First-principles data

- LiSi₂O₄(OH) (space group C2/m): r2SCAN net moment 0.0 μB/atom
- Rb₂KAsF₆ (space group Fm3̄m): HSE06 theoretical least direct gap 5.92 eV
- thiospinel CuTi₂S₄: r²SCAN+rVV10 energy of formation -1.4 eV/atom
- Ca₅Si₂N₆ (space group C2/m), (111̄) surface plane: r2SCAN surface energy 1.2 J/m2